Simulation summary

The (100) face of Fr₂MoOCl₅ in I4mm, #107 (film thickness 14.5 Å) was studied in r²SCAN, where its E_surf equals 0.11 J m⁻².
Within PET-OMat-S (machine-learned potential), the (11-20) face of PtAuAg₂ in R-3m, #166 (film thickness 7.0 Å) is found to have an E_surf of 1.11 J m⁻².
Within BEEF-vdW, the (001) surface of Cu2ZrS3 in C2/m (12.8 Å film) (remark: doubtful: it includes the strain energy of another functional's geometry) is found to have an E_surf of 0.45 J m⁻².
The (001) surface of CaPdAs2 in Cmcm (4.6 Å film) was studied in GGA-PBEsol, where its E_surf equals 0.64 J m⁻².
The (110) face of MgPdAu₆ in Fmmm, #69 (film thickness 4.7 Å) was studied in PET-OMAD-S (machine-learned potential), where its E_surf equals 1.01 J m⁻².
Within PET-MAD-S 1.6 (machine-learned potential), the (10-10) face of ReB2-type tungsten diboride in P6₃/mmc, #194 (film thickness 7.6 Å) is found to have an E_surf of 3.61 J m⁻².
Within PET-OMat-S (machine-learned potential), the (010) face of WInO₄ in P2₁/c, #14 (film thickness 7.2 Å) is found to have an E_surf of 1.18 J m⁻².
Within PET-OMat-S (machine-learned potential), the (10-10) face of Pb₂CdSe₃ in P-3m1, #164 (film thickness 7.3 Å) is found to have an E_surf of 0.28 J m⁻².
The (010) face of MnFe₂Ni₃ in Amm2, #38 (film thickness 6.9 Å) was studied in r²SCAN (remark: doubtful: it includes the strain energy of another functional's geometry), where its E_surf equals 2.19 J m⁻².
The (010) face of Na₄TlI₅ in Immm, #71 (film thickness 9.9 Å) was studied in PBEsol+D3 (remark: doubtful: it includes the strain energy of another functional's geometry), where its E_surf equals 0.22 J m⁻².
Within BEEF-vdW, the (101) face of Au₈Al in I4/mmm, #139 (film thickness 14.4 Å) (remark: doubtful: it includes the strain energy of another functional's geometry) is found to have an E_surf of 0.85 J m⁻².
Within HSE, the (110) face of ZrMoO₄ in I4₁/amd, #141 (film thickness 3.5 Å) is found to have an E_surf of 1.05 J m⁻².
The (010) surface of GaAlAsSb in Pmc21 (14.4 Å film) was studied in r²SCAN, where its E_surf equals 0.52 J m⁻².
Within GGA-PBEsol, the (100) surface of NaOsO3 in Pnma (10.7 Å film) is found to have an E_surf of 1.18 J m⁻².
Within r²SCAN+SOC, the (110) face of Hf₂Pd₃Ag in P4mm, #99 (film thickness 4.8 Å) (remark: doubtful: it includes the strain energy of another functional's geometry) is found to have an E_surf of 1.60 J m⁻².
Within HSE, the (110) face of CrAl in P4/nmm, #129 (film thickness 12.6 Å) (remark: doubtful: it includes the strain energy of another functional's geometry) is found to have an E_surf of 2.07 J m⁻².
Within rVV10, the (101) surface of V2Ir3Zn in P4/mmm (10.7 Å film) (remark: doubtful: it includes the strain energy of another functional's geometry) is found to have an E_surf of 2.66 J m⁻².
Within GGA-PBEsol, the (10-10) face of La₃Rh₂AgIn₃ in P-62m, #189 (film thickness 19.6 Å) is found to have an E_surf of 1.09 J m⁻².
The (11-20) face of ordered Cd₀.₂₅Zn₀.₇₅S in R3m, #160 (film thickness 5.8 Å) was studied in PET-OMAD-S+D3(BJ) (machine-learned potential), where its E_surf equals 0.72 J m⁻².
The (10-10) face of Mg₂Pd₃Sn in P-3m1, #164 (film thickness 7.8 Å) was studied in GGA-PBEsol, where its E_surf equals 1.24 J m⁻².
Within HSE, the (010) face of CsBC₂F₈ in P2₁/m, #11 (film thickness 11.3 Å) is found to have an E_surf of 0.07 J m⁻².
The (110) surface of HfAuIn in I4/mmm (4.8 Å film) was studied in r²SCAN, where its E_surf equals 1.21 J m⁻².
The (001) surface of ZrNiSi in P4/nmm (12.7 Å film) was studied in DFT-LDA (remark: doubtful: it includes the strain energy of another functional's geometry), where its E_surf equals 1.93 J m⁻².
The (010) surface of LaPd2Sn2 in C2/m (10.2 Å film) was studied in PET-OMat-S (machine-learned potential), where its E_surf equals 1.03 J m⁻².
The (10-11) surface of La2CuAl6Si4 in R-3m (3.6 Å film) was studied in WC (remark: doubtful: it includes the strain energy of another functional's geometry), where its E_surf equals 1.29 J m⁻².
The (110) surface of CsCl-type LuCd in Pm-3m (12.8 Å film) was studied in HSE (remark: doubtful: it includes the strain energy of another functional's geometry), where its E_surf equals 1.12 J m⁻².
Within r²SCAN, the (100) surface of Mg4RhCu in I422 (6.3 Å film) is found to have an E_surf of 1.35 J m⁻².
Within PET-MAD-S 1.6 (machine-learned potential), the (010) face of SnGeSeTe in R3m, #160 (film thickness 4.2 Å) is found to have an E_surf of 0.22 J m⁻².
The (110) face of Mg₂Si₃O₈ in C2/m, #12 (film thickness 14.2 Å) was studied in PBEsol+D3(BJ) (remark: doubtful: it includes the strain energy of another functional's geometry), where its E_surf equals 1.87 J m⁻².
Within HSE, the (110) face of BaPt₂As in I-42d, #122 (film thickness 7.3 Å) (remark: doubtful: it includes the strain energy of another functional's geometry) is found to have an E_surf of 0.81 J m⁻².
Within GGA-PBEsol, the (100) surface of PdZn3 in I4/mmm (9.4 Å film) is found to have an E_surf of 1.36 J m⁻².
The (100) face of Ta₄CoSi in I422, #97 (film thickness 9.2 Å) was studied in MACE-MPA-0 (machine-learned potential), where its E_surf equals 2.80 J m⁻².